Computed values

## orthorhombic La4Lu2IrTe2 (Amm2)
PBEsol results
density of states within about 0.4 eV of the Fermi level: 0.901 states/eV per atom
shear modulus (Hill average): 26.84 GPa
Young's modulus (Hill average): 69.73 GPa
highest zone-centre vibration of the computed cell: 152.7 cm⁻¹
Poisson's ratio (Hill average): 0.299
longitudinal speed of sound in a polycrystal: 3.216 km/s